{"compound": "a free-standing (010) film of 6 cation layers cut from polar orthorhombic (Pca21) Hf0.5Zr0.5O2", "system": "polar axis c, Hf and Zr in alternate planes, 2×1 cell, bare, doped with 1 La for Hf and 1 interstitial H per 53 Å² cell, dopants in the second cation layer", "method": "r²SCAN+rVV10", "remark": "this method missed its lab check; the doped film is only metastable with the dopants in the middle; includes a lasting rearrangement of the host with the dopants in the middle", "dopant segregation energy (mid-film reference, negative when segregation is favored) [eV per La]": -0.469}
{"compound": "slab model of the tetragonal ZrO₂ (101) surface (P42/nmc, free-standing, 6 cation layers)", "system": "indexed on a 3.6 × 3.6 × 5.2 Å cell, 1×2 cell, bare, doped with 2 La for Zr and 1 O vacancy per 91 Å² cell, dopants in the outermost cation layer", "method": "r²SCAN+rVV10", "remark": "this method missed its lab check; the doped film is only metastable with the dopants in the middle", "dopant segregation energy (mid-film reference, negative when segregation is favored) [eV per La]": -1.722}